DFT results

PET-OMat-S (machine-learned potential) predicts that monoclinic Ni4Pt3RuSi8 (#6) has a wavenumber of the lowest-lying optical phonon at the Brillouin zone centre (negative if imaginary) of 74.26 cm⁻¹.